Calculated properties

ZrTi3N [Pm-3m], neutral V_{N} defect, 35 atoms per supercell / HSE06 hybrid DFT / density of states within about 0.4 eV of the Fermi level 0.657 states/eV per atom
WCr2 [Fd-3m] / HSE03 / density of states within about 0.4 eV of the Fermi level 0.907 states/eV per atom
Pd6B [C2/c], neutral H_{i} defect, 42 atoms per supercell / N12 / density of states within about 0.4 eV of the Fermi level 0.896 states/eV per atom
Ba3Pt4Sn4 [I-43m] / optB88-vdW (remark: doubtful: it includes the strain energy of another functional's geometry) / energy of formation -0.8 eV per atom
D022 VPt3, (100) slab, thickness t = 5.8 Å / DFT-LDA / net moment 0.3 μB per atom
akimotoite (MgSiO3) [R-3], Ga substituting for Mg, 1 in 14 / r2SCAN meta-GGA (remark: doubtful: the cell isn't fully relaxed) / net spin moment of the cell 1 μB / largest spin moment on one atom 0.254 μB
Hf2ZrNbN4 [P-6m2], W substituting for Zr, 1 in 4 / r2SCAN meta-GGA / density of states within about 0.4 eV of the Fermi level 0.342 states/eV per atom
Ba2AuCuAs2 [P-6m2], (11-20) slab, thickness t = 11.0 Å / GGA-PBEsol / electron affinity 3.3 eV
CaTiGe2O7 [C2] / HSE06 hybrid DFT / computed widest gap near the Fermi level 4.949 eV / computed gap between filled and empty levels 4.949 eV
Mg2YCu9 [R-3m], Au_{Cu} defect (site 1 of 3), doped with 11.1% gold / r2SCAN meta-GGA / density of states within about 0.4 eV of the Fermi level 0.421 states/eV per atom
BaMnPF [P4/nmm], neutral V_{F} defect, 32 atoms per supercell / GGA-PBEsol / mean outward shift of the defect site's first shell of neighbours -0.034 Å / largest shift of a host atom 0.197 Å
TaV2SnS8 [P2/m] / HSE06+D3(BJ) / density of states within about 0.4 eV of the Fermi level 0.169 states/eV per atom / spin polarisation near the Fermi level 67.74 % / largest spin moment on one atom 1.760 μB
Ti3TaGa2C2 [P3m1] / r2SCAN meta-GGA / energy of formation -0.8 eV per atom
MgPbSSe [P-6m2], Te_{S} defect (next to 6 Mg), substituted fraction x = 1/8 / DFT-LDA (remark: doubtful: it includes the strain energy of another functional's geometry) / substitution energy 1.2 eV
MgCd3Zn2Te4S2 [Cm] / r2SCAN meta-GGA / energy of formation -0.7 eV per atom
BeZn2SSe2 [Imm2], (100) surface, 7.6 Å film / GGA-PBEsol / surface energy 0.4 J/m²